Relaxed structures from a DFT study of N on As's site at the Ga core of the Lomer edge dislocation in GaAs (F-43m)

They can include metastable forms and reference structures, such as a clean host or a free molecule. Learned potentials proposed many of the starting structures, and made any amorphous part.

The defect in the dipole's cell (As279Ga280N, charge +2), relaxed in r2SCAN:
560
Lattice="19.9079 -20.1493 -2.0116 19.9108 20.1493 1.9971 0 0 16.0337" pbc="T T T"
Ga 12.456 -1.452 -0.091
Ga 19.95 -18.003 -0.004
As 22.046 -16.564 -0.006
As 18.074 -16.511 -0.008
Ga 20.443 -12.253 -0.009
Ga 24.44 -12.288 -0.007
Ga 16.543 -12.142 -0.009
Ga 12.632 -11.987 -0.006
As 26.513 -10.882 -0.009
As 18.532 -10.757 -0.01
As 22.458 -10.819 -0.009
As 10.614 -10.684 -0.005
As 14.633 -10.677 -0.009
Ga 8.601 -6.716 -0.01
Ga 12.583 -6.67 0.023
Ga 16.512 -6.582 -0.016
Ga 20.373 -6.484 -0.009
Ga 24.381 -6.471 -0.01
Ga 28.47 -6.375 -0.011
Ga 32.587 -6.374 -0.011
As 10.567 -5.373 0.045
As 14.503 -5.244 -0.032
As 18.353 -5.042 -0.01
As 22.317 -5.03 -0.01
As 26.356 -4.975 -0.011
As 34.702 -4.974 -0.012
As 30.528 -4.854 -0.012
Ga 5.516 -0.837 0.012
Ga 15.754 -0.836 -0.017
Ga 1.543 -0.748 0.004
Ga 19.707 -0.748 -0.013
Ga 23.731 -0.701 -0.011
Ga 37.33 -0.7 -0.013
Ga 27.822 -0.623 -0.011
Ga 33.236 -0.621 -0.012
As 6.782 -5.167 0.084
As 7.798 0.492 0.092
Ga 8.767 -1.685 0.377
As 19.554 -19.405 1.997
Ga 18.29 -15.095 1.997
Ga 22.259 -15.142 2.001
As 20.329 -13.675 1.996
As 24.35 -13.742 2
As 16.474 -13.518 1.997
Ga 18.534 -9.367 1.994
Ga 22.46 -9.374 1.995
Ga 26.503 -9.391 1.996
Ga 30.527 -9.393 1.994
Ga 10.609 -9.349 1.999
Ga 14.627 -9.34 1.998
As 8.602 -8.032 2.007
As 12.616 -8.026 2.003
As 16.576 -7.938 1.992
As 20.472 -7.906 1.995
As 24.464 -7.931 1.994
As 28.512 -7.872 1.994
Ga 10.359 -3.928 1.971
Ga 14.362 -3.899 1.965
Ga 18.139 -3.634 1.995
Ga 22.12 -3.6 1.994
Ga 26.218 -3.521 1.993
Ga 34.845 -3.52 1.992
Ga 30.53 -3.363 1.993
N 8.818 -2.672 2.036
As 12.329 -2.569 1.988
As 5.248 -2.226 2.025
As 16.058 -2.218 2.001
As 20.024 -2.151 1.994
As 24.048 -2.119 1.994
As 37.02 -2.12 1.991
As 28.222 -2.025 1.993
As 32.838 -2.025 1.991
Ga 13.003 1.95 2.043
Ga 4.056 2.103 2.019
Ga 17.167 2.108 2.001
Ga 21.187 2.146 1.995
Ga 25.126 2.203 1.995
Ga 35.925 2.204 1.99
Ga 28.792 2.679 1.992
Ga 32.259 2.678 1.992
As 10.601 3.136 2.011
As 6.242 3.476 2.01
As 14.972 3.473 1.995
As 19.09 3.587 1.995
As 23.064 3.635 1.996
As 26.768 3.929 1.993
As 34.282 3.929 1.99
As 30.525 4.275 1.991
Ga 8.604 7.731 2.005
Ga 12.633 7.733 2.001
Ga 16.709 7.869 1.997
Ga 20.704 7.903 1.997
Ga 24.595 8 1.996
Ga 28.509 8.16 1.993
As 10.618 9.252 2.001
As 14.632 9.27 1.999
As 18.69 9.337 1.998
As 22.616 9.399 1.999
As 26.503 9.463 1.996
Ga 24.68 13.621 2.035
Ga 16.772 13.683 2.001
Ga 20.783 13.672 2.002
As 18.838 15.124 2.001
As 22.804 15.115 2.003
Ga 7.119 -3.731 2.079
Ga 8.18 1.939 2.07
Ga 9.28 -1.466 3.726
Ga 19.951 -18.005 4.003
As 22.049 -16.569 4.002
As 18.074 -16.512 4
Ga 20.441 -12.253 4.001
Ga 24.437 -12.288 4.004
Ga 16.543 -12.143 4.002
Ga 12.631 -11.987 4.002
As 26.511 -10.883 4
As 18.53 -10.757 4
As 22.456 -10.819 4.001
As 10.614 -10.682 4.005
As 14.633 -10.679 4.002
Ga 8.63 -6.695 4.015
Ga 12.556 -6.634 3.964
Ga 16.49 -6.563 3.988
Ga 20.367 -6.482 3.998
Ga 24.377 -6.47 3.998
Ga 28.468 -6.375 3.998
Ga 32.585 -6.374 3.996
As 10.56 -5.302 3.966
As 6.775 -5.188 4.006
As 14.483 -5.217 3.988
As 18.346 -5.039 3.998
As 22.312 -5.029 3.998
As 26.353 -4.975 3.998
As 34.7 -4.973 3.996
As 30.526 -4.854 3.998
Ga 11.723 -1.226 3.958
Ga 5.531 -0.812 4.025
Ga 15.64 -0.813 4.005
Ga 1.536 -0.744 4.014
Ga 19.677 -0.743 3.998
Ga 23.721 -0.7 3.998
Ga 37.324 -0.7 3.996
Ga 27.817 -0.622 3.997
Ga 33.233 -0.622 3.996
As 7.76 0.434 3.968
As 13.406 0.517 4
As 3.665 0.698 4.016
As 17.524 0.695 3.995
As 21.571 0.743 3.997
As 25.616 0.814 3.999
As 35.431 0.816 3.993
As 29.28 1.342 3.997
As 31.767 1.34 3.995
Ga 10.616 4.662 4.019
Ga 6.41 4.914 4.019
Ga 14.825 4.921 4.002
Ga 18.883 5.013 4
Ga 22.848 5.05 4
Ga 26.678 5.3 3.998
Ga 34.373 5.3 3.995
Ga 30.526 5.572 3.996
As 8.582 6.224 4.009
As 12.651 6.226 4.005
As 16.793 6.414 4
As 20.814 6.479 4.001
As 24.664 6.626 4
As 28.515 6.831 3.998
As 32.536 6.831 3.995
Ga 14.643 10.761 4.003
Ga 18.688 10.782 4.002
Ga 22.615 10.791 4.003
Ga 26.513 10.799 4.004
As 16.683 12.222 4.003
As 20.676 12.249 4.003
As 24.575 12.217 4.006
As 12.633 12.278 4.004
Ga 23.058 16.511 4.007
Ga 19.048 16.554 4.004
As 21.161 17.995 4.006
As 8.759 -2.509 5.931
As 19.551 -19.402 6.008
Ga 18.292 -15.097 6.005
Ga 22.262 -15.146 6.006
As 24.362 -13.76 5.998
As 20.332 -13.678 6.004
As 16.475 -13.52 6.005
Ga 18.524 -9.359 5.999
Ga 22.458 -9.376 6.006
Ga 26.501 -9.392 6.004
Ga 30.526 -9.394 6.001
Ga 10.617 -9.338 6.006
Ga 14.603 -9.311 5.99
As 8.609 -8.027 6.016
As 12.597 -7.98 5.979
As 16.566 -7.927 5.995
As 20.469 -7.906 6.003
As 24.462 -7.931 6.003
As 28.51 -7.873 6.002
Ga 10.577 -4.029 6.012
Ga 6.833 -3.875 6.042
Ga 14.36 -3.839 5.983
Ga 18.153 -3.624 6
Ga 22.127 -3.597 6.001
Ga 26.219 -3.519 6.001
Ga 34.829 -3.519 6.001
Ga 30.525 -3.36 6.001
As 12.393 -2.502 5.955
As 5.112 -2.223 6.019
As 16.095 -2.207 5.999
As 20.038 -2.147 6
As 24.053 -2.118 6.002
As 36.991 -2.117 6
As 28.221 -2.024 6.001
As 32.827 -2.024 6
Ga 8.218 1.848 5.995
Ga 13.021 1.926 6.005
Ga 4.059 2.096 6.018
Ga 17.17 2.105 6
Ga 21.187 2.146 6.002
Ga 25.126 2.203 6.003
Ga 35.924 2.203 5.998
Ga 28.791 2.679 6.001
Ga 32.258 2.677 6
As 10.614 3.108 6.007
As 6.273 3.424 5.991
As 14.979 3.464 5.996
As 19.092 3.585 6.001
As 23.064 3.635 6.003
As 26.768 3.929 6.002
As 34.282 3.928 5.999
As 30.525 4.275 6.001
Ga 8.603 7.729 6.013
Ga 12.633 7.732 6.01
Ga 16.709 7.869 6.004
Ga 20.705 7.903 6.005
Ga 24.594 8 6.005
Ga 28.51 8.161 6.003
As 10.618 9.251 6.01
As 14.632 9.271 6.007
As 18.69 9.337 6.006
As 22.615 9.399 6.006
As 26.502 9.461 6.008
Ga 24.669 13.616 5.981
Ga 16.77 13.683 6.006
Ga 20.78 13.673 6.005
As 18.835 15.125 6.007
As 22.799 15.116 6.01
Ga 19.949 -18.002 8.012
As 22.048 -16.568 8.012
As 18.073 -16.51 8.011
Ga 20.442 -12.254 8.006
Ga 24.448 -12.308 8.01
Ga 16.537 -12.133 8.003
Ga 12.633 -11.983 8.009
As 26.513 -10.887 8.007
As 18.531 -10.756 8.002
As 22.465 -10.831 8.007
As 10.618 -10.677 8.01
As 14.627 -10.663 7.997
Ga 8.623 -6.684 8.017
Ga 12.587 -6.667 8.003
Ga 16.488 -6.554 7.995
Ga 20.369 -6.48 8.004
Ga 24.378 -6.47 8.005
Ga 28.468 -6.375 8.005
Ga 32.582 -6.374 8.005
As 10.598 -5.36 8.012
As 6.724 -5.228 8.04
As 14.487 -5.21 7.985
As 18.351 -5.038 8.002
As 22.315 -5.029 8.005
As 26.355 -4.975 8.005
As 34.694 -4.974 8.005
As 30.525 -4.853 8.005
Ga 9.388 -1.228 7.977
Ga 11.821 -1.228 7.973
Ga 5.535 -0.83 8.02
Ga 15.676 -0.81 8.002
Ga 1.531 -0.743 8.021
Ga 19.692 -0.741 8.005
Ga 23.728 -0.699 8.006
Ga 37.32 -0.699 8.004
Ga 27.819 -0.622 8.006
Ga 33.231 -0.622 8.004
As 7.737 0.521 8.021
As 13.472 0.534 7.997
As 3.672 0.694 8.021
As 17.552 0.701 8.003
As 21.584 0.746 8.006
As 25.621 0.816 8.007
As 35.428 0.817 8.003
As 29.281 1.343 8.006
As 31.768 1.342 8.005
Ga 10.615 4.646 8.011
Ga 6.424 4.885 8.004
Ga 14.826 4.914 8.001
Ga 18.884 5.012 8.005
Ga 22.849 5.05 8.008
Ga 26.678 5.301 8.007
Ga 34.373 5.3 8.003
Ga 30.527 5.573 8.005
As 8.584 6.214 8.012
As 12.65 6.218 8.008
As 16.792 6.411 8.005
As 20.815 6.479 8.008
As 24.664 6.627 8.009
As 28.516 6.832 8.008
As 32.536 6.832 8.003
Ga 14.644 10.762 8.01
Ga 18.691 10.785 8.009
Ga 22.628 10.806 8.002
Ga 26.512 10.812 8.006
As 16.683 12.223 8.01
As 24.585 12.243 7.995
As 12.632 12.278 8.012
As 20.678 12.252 8.009
Ga 22.971 16.524 8.019
Ga 19.007 16.552 8.013
As 21.088 18.002 8.014
As 19.555 -19.403 10.016
Ga 18.289 -15.09 10.013
Ga 22.264 -15.146 10.016
As 24.365 -13.762 10.024
As 20.333 -13.676 10.012
As 16.472 -13.51 10.012
Ga 18.532 -9.363 10.004
Ga 22.462 -9.377 10.008
Ga 26.503 -9.393 10.01
Ga 30.526 -9.395 10.007
Ga 10.616 -9.339 10.015
Ga 14.621 -9.33 10.01
As 8.605 -8.027 10.017
As 12.616 -8.01 10.008
As 16.575 -7.935 9.994
As 20.474 -7.907 10.006
As 24.465 -7.932 10.009
As 28.512 -7.873 10.009
Ga 10.602 -4.021 10.01
Ga 6.841 -3.857 10.036
Ga 14.39 -3.855 9.993
Ga 18.169 -3.629 10.006
Ga 22.135 -3.599 10.009
Ga 26.223 -3.52 10.009
Ga 34.829 -3.52 10.009
Ga 30.526 -3.36 10.009
As 8.787 -2.5 10.031
As 12.431 -2.513 9.975
As 5.112 -2.22 10.025
As 16.115 -2.212 10
As 20.05 -2.148 10.007
As 24.059 -2.118 10.01
As 36.991 -2.118 10.008
As 28.224 -2.024 10.01
As 32.828 -2.024 10.009
Ga 8.201 1.917 10.015
Ga 13.046 1.926 9.994
Ga 4.056 2.095 10.024
Ga 17.182 2.107 10.005
Ga 21.192 2.146 10.01
Ga 25.129 2.204 10.012
Ga 35.924 2.204 10.007
Ga 28.793 2.68 10.01
Ga 32.259 2.679 10.009
As 10.62 3.113 10.015
As 6.251 3.456 10.024
As 14.991 3.473 10.007
As 19.1 3.59 10.011
As 23.068 3.636 10.012
As 26.77 3.931 10.012
As 34.282 3.93 10.008
As 30.526 4.276 10.01
Ga 8.602 7.723 10.016
Ga 12.633 7.729 10.011
Ga 16.711 7.87 10.008
Ga 20.709 7.909 10.009
Ga 24.595 8.006 10.011
Ga 28.511 8.169 10.008
As 10.617 9.247 10.016
As 14.632 9.27 10.013
As 18.691 9.339 10.012
As 22.62 9.409 10.009
As 26.503 9.47 10.011
Ga 24.638 13.585 10.02
Ga 16.763 13.681 10.016
Ga 20.768 13.671 10.017
As 18.822 15.122 10.016
As 22.782 15.109 10.018
Ga 11.837 -1.198 11.946
Ga 19.955 -18.004 12.019
As 22.058 -16.57 12.022
As 18.078 -16.511 12.017
Ga 20.441 -12.252 12.015
Ga 24.439 -12.289 12.017
Ga 16.539 -12.136 12.019
Ga 12.632 -11.983 12.018
As 26.513 -10.883 12.015
As 18.53 -10.755 12.011
As 22.457 -10.819 12.015
As 10.616 -10.677 12.02
As 14.629 -10.667 12.02
Ga 8.627 -6.692 12.02
Ga 12.591 -6.677 12.018
Ga 16.514 -6.579 12.002
Ga 20.379 -6.486 12.011
Ga 24.383 -6.472 12.013
Ga 28.471 -6.376 12.013
Ga 32.583 -6.375 12.013
As 10.602 -5.363 12.012
As 6.739 -5.22 12.04
As 14.511 -5.244 11.981
As 18.362 -5.046 12.007
As 22.322 -5.031 12.013
As 26.358 -4.976 12.013
As 34.696 -4.975 12.013
As 30.527 -4.854 12.013
Ga 9.408 -1.191 12.04
Ga 5.535 -0.833 12.027
Ga 15.7 -0.819 11.998
Ga 1.534 -0.745 12.027
Ga 19.702 -0.745 12.011
Ga 23.732 -0.701 12.014
Ga 37.322 -0.7 12.013
Ga 27.822 -0.623 12.014
Ga 33.233 -0.622 12.013
As 7.737 0.528 12.029
As 13.498 0.539 11.999
As 3.677 0.694 12.032
As 17.563 0.702 12.009
As 21.589 0.746 12.014
As 25.624 0.816 12.016
As 35.431 0.817 12.012
As 29.283 1.342 12.014
As 31.77 1.342 12.013
Ga 10.62 4.656 12.007
Ga 6.429 4.883 12.042
Ga 14.833 4.926 12.006
Ga 18.89 5.019 12.013
Ga 22.851 5.053 12.016
Ga 26.68 5.305 12.015
Ga 34.375 5.303 12.012
Ga 30.527 5.577 12.013
As 8.586 6.216 12.025
As 12.655 6.223 12.017
As 16.799 6.419 12.014
As 20.82 6.488 12.018
As 24.665 6.63 12.015
As 28.517 6.837 12.014
As 32.538 6.836 12.011
Ga 14.642 10.76 12.018
Ga 18.686 10.781 12.019
Ga 22.613 10.791 12.023
Ga 26.509 10.809 12.018
As 16.679 12.221 12.02
As 20.671 12.248 12.02
As 24.567 12.221 12.027
As 12.631 12.277 12.02
Ga 22.97 16.518 12.022
Ga 19.007 16.552 12.021
As 21.09 18.001 12.021
As 12.438 -2.603 13.885
As 19.563 -19.404 14.025
Ga 18.292 -15.095 14.021
Ga 22.261 -15.142 14.023
As 20.331 -13.674 14.02
As 24.354 -13.744 14.021
As 16.475 -13.518 14.02
Ga 18.533 -9.368 14.017
Ga 22.46 -9.373 14.02
Ga 26.504 -9.391 14.02
Ga 30.527 -9.393 14.018
Ga 10.615 -9.344 14.027
Ga 14.613 -9.322 14.028
As 8.602 -8.036 14.019
As 12.603 -7.997 14.036
As 16.576 -7.939 14.011
As 20.472 -7.905 14.019
As 24.465 -7.931 14.019
As 28.513 -7.872 14.018
Ga 14.451 -3.906 13.986
Ga 18.183 -3.641 14.013
Ga 22.14 -3.602 14.017
Ga 26.225 -3.521 14.018
Ga 34.834 -3.52 14.017
Ga 30.529 -3.361 14.017
As 5.136 -2.224 14.035
As 16.129 -2.217 14.003
As 20.056 -2.15 14.016
As 24.061 -2.119 14.018
As 36.998 -2.118 14.017
As 28.226 -2.025 14.018
As 32.832 -2.024 14.017
Ga 8.259 1.864 14.031
Ga 13.036 1.954 13.962
Ga 4.071 2.095 14.032
Ga 17.179 2.109 14.006
Ga 21.193 2.146 14.017
Ga 25.13 2.203 14.019
Ga 35.928 2.204 14.015
Ga 28.794 2.68 14.018
Ga 32.261 2.679 14.016
As 10.632 3.126 14.023
As 14.99 3.483 14.012
As 19.098 3.591 14.018
As 23.068 3.637 14.02
As 26.77 3.931 14.018
As 34.285 3.93 14.016
As 30.528 4.277 14.016
Ga 8.605 7.73 14.026
Ga 12.633 7.732 14.021
Ga 16.71 7.87 14.022
Ga 20.708 7.908 14.027
Ga 24.593 8.002 14.021
Ga 28.51 8.167 14.02
As 10.618 9.251 14.025
As 14.633 9.27 14.024
As 18.69 9.338 14.025
As 22.619 9.407 14.033
As 26.5 9.465 14.02
Ga 24.646 13.588 14.036
Ga 16.765 13.681 14.025
Ga 20.771 13.67 14.025
As 18.826 15.122 14.025
As 22.787 15.109 14.026
Ga 10.601 -4.111 14.06
Ga 6.845 -3.892 14.063
As 8.832 -2.525 14.129
As 6.289 3.421 14.064
As 13.527 0.633 16.013
As 3.679 0.705 16.043
As 17.577 0.717 16.02
As 21.589 0.747 16.023
As 25.623 0.816 16.024
As 35.436 0.816 16.02
As 29.284 1.342 16.021
As 31.771 1.342 16.021
Ga 10.617 4.662 16.033
Ga 6.417 4.914 16.036
Ga 14.822 4.922 16.024
Ga 18.882 5.012 16.024
Ga 22.849 5.05 16.025
Ga 26.678 5.301 16.023
Ga 34.374 5.301 16.02
Ga 30.527 5.573 16.021
As 8.585 6.224 16.032
As 12.65 6.226 16.028
As 16.792 6.413 16.026
As 20.814 6.478 16.027
As 24.664 6.627 16.025
As 28.516 6.832 16.022
As 32.537 6.833 16.019
Ga 14.644 10.762 16.029
Ga 18.691 10.783 16.029
Ga 22.629 10.807 16.04
Ga 26.506 10.803 16.025
As 16.684 12.223 16.03
As 12.634 12.278 16.029
As 20.678 12.252 16.031
Ga 22.983 16.517 16.028
Ga 19.016 16.551 16.029
As 21.103 18.001 16.03
As 24.588 12.245 16.055
